Calculated properties

RPBE gives H at the [1-100](11-23) STGB in hcp Ru (tilt axis [1-100], boundary plane (11-23)) (area per solute atom of 0.83 nm²) (remark: only its sign in r2SCAN was checked against measurements) a solute-induced change in the work of separation per solute atom in the Rice-Wang model, solute staying where cleavage leaves it (negative = embrittling) of -0.71 eV.

RPBE predicts that ruthenium at the Σ13 (510)[001] symmetric tilt boundary of body-centered cubic Mo (area per solute atom of 0.76 nm²) (remark: only its sign in r2SCAN was checked against measurements) has a Rice-Wang strengthening energy per solute atom (positive = strengthening, negative = embrittling), solute in its most stable site on either fracture surface of -0.34 eV.